{"formula": "α-quartz SiO2", "sg": "P3221, no. 154", "case": "substitutional Ga on the Si site, charge 0, spin 1/2, about C1 symmetry, nucleus: O with 2 Si at 1.59 to 1.63 Å, 2.54 Å from the atom with the most spin", "xc": "DFT-HSE06", "remark": "HSE06, which gave the structure, may spread the hole too far", "integrated p spin density inside the atomic PAW sphere [electrons]": 0.069}
{"formula": "bixbyite In2O3", "case": "substitutional Mg on the In site, C2 site of the In sublattice, net charge +1, 1x10^20 defects per cm^3, RTA solution at 300 K, ignoring scattering by free electrons and holes", "xc": "PBEsol (partly with r²SCAN force constants) + T-matrix and Boltzmann transport", "remark": "the same calculation in r2SCAN missed its lab check on dopants that give free carriers; the defect's scattering is probably a little low", "ν at 50% cumulative κ_L [THz]": 1.3, "phonon MFP at 50% thermal conductivity accumulation [nm]": 120}
{"formula": "BuNH2 adsorbed on amorphous Si3N4 with 4.3 NH2 and 4.3 NH per nm²", "case": "coverage 0.86 per nm², intact", "xc": "RPBE-D3//r²SCAN+rVV10", "remark": "not checked against measurements; one small patch, and a learned potential made the glass; the surface is metastable, as it has a lower form; a bond of the surface opens", "electronic adsorption energy ΔE_ads, exothermic negative [eV]": -1.07}
{"formula": "wurtzite AlN with Ge replacing Al at the 180° domain wall on (10-10)", "case": "IDB* boundary (zigzag), defect carrying charge +1, sheet density of one defect per 185 Å²", "xc": "r²SCAN+rVV10", "remark": "not checked against measurements; uncorrected for its images' field, which can attract the wall", "binding energy of the defect to the domain wall, positive for attraction [eV]": 0.017, "energy difference between the two domains (absolute value) [eV]": 0.000}
{"formula": "N/GaN(0001) (top Ga atoms 3/4 OH, 1/4 H2O)", "case": "coverage 0.95 per nm², reacted: NOH2 (with H2O from the surface, on Ga)", "xc": "rev-vdW-DF2//r²SCAN+rVV10", "remark": "not checked against measurements; the slab has an unscreened polarization field; the surface is metastable, as it has a lower form; other products may be lower", "reactive adsorption energy relative to the gas-phase molecule (negative = exothermic) [eV]": -2.55}
{"formula": "an isolated pair of neutral Ca and V atoms", "case": "lowest electronic state found, relative to the separate atoms", "xc": "scalar-relativistic r²SCAN", "remark": "not checked against measurements; r2SCAN's free V atom has a configuration that isn't the lowest in CCSD(T)", "pair potential V(r) at r = 1.4 Å [eV]": 13.02, "pair potential V(r) at r = 1.5 Å [eV]": 8.124, "pair potential V(r) at r = 1.6 Å [eV]": 4.943, "pair potential V(r) at r = 1.8 Å [eV]": 1.661, "pair potential V(r) at r = 2 Å [eV]": 0.251, "pair potential V(r) at r = 2.2 Å [eV]": -0.417}
{"formula": "Si2CN4", "sg": "Aea2, no. 41", "case": "substitutional Al on the Si site", "xc": "r²SCAN with HSE06 band edges + a polaron self-interaction correction", "remark": "the host's gap may be too narrow; this method missed its lab check", "acceptor ionization energy (-/0) [eV]": 1.35, "(-/0) CTL below the CBM [eV]": 4.42}
{"formula": "a-InGaO (In:Ga = 2:1)", "case": "O atom (bonded to 2 In and 2 Ga; 2.58 Å from the defect) at interstitial H (charge -1; as a hydroxyl; nearest metals Ga at 2.4 Å, In at 2.4 Å, Ga at 2.4 Å, In at 2.7 Å and Ga at 2.7 Å)", "xc": "HSE06 on r²SCAN geometries", "remark": "such values missed their lab check; a learned potential made the glass; the structure isn't a minimum in HSE06; metals trap two of the electrons, and in HSE06 such forms are almost never as stable as charge +1", "nuclear quadrupole coupling constant C_Q of ¹⁷O [MHz]": -3.43}
{"formula": "gaseous CoOBr⁺", "case": "quartet, rearranged, cation of: bromooxocobalt", "xc": "ωB97X-D3(BJ)", "zero-point vibrational energy [eV]": 0.090}
{"formula": "an extra Ca atom in organosilicate glass (SiCOH) with one methyl group to each Si", "case": "charge +2, Fermi level at mid-gap, mean over cells' lowest sites", "xc": "DFT-r2SCAN", "remark": "not checked against measurements; the glass is a bond-switching model", "formation energy with μ_Ca = E(bulk Ca) [eV]": -0.70, "solution energy (atomic Ca reference) [eV]": -2.81}
{"formula": "gas-phase ion-pair formation e⁻ + MoCp2Me2 → MoCpMe2⁺ + Cp⁻ + e⁻", "xc": "B2GP-PLYP-D3(BJ)//ωB97X-D3(BJ)", "remark": "not checked against measurements; a ground state's spin is unsure", "thermochemical onset at 0 K [eV]": 8.51}
{"formula": "o-HfO2:Ce (Pca2₁, 6.25% of cations) with the dopants filling successive neighbouring cation planes stacked along [010]", "case": "at zero stress, Hf30Ce2O64 supercell without domain walls, tensor axes: 1 long axis, 3 along P (P = 0 in fluorite)", "xc": "DFT (LDA)", "remark": "not checked against measurements", "piezoelectric strain coefficient d33 [pm/V]": -3.3, "piezoelectric strain coefficient d31 [pm/V]": -1.2, "piezoelectric strain coefficient d32 [pm/V]": -1.8, "piezoelectric strain coefficient d15 [pm/V]": -1.3, "piezoelectric strain coefficient d24 [pm/V]": 7.6, "effective d33,f of a film clamped by its substrate, along c [pm/V]": -4.33}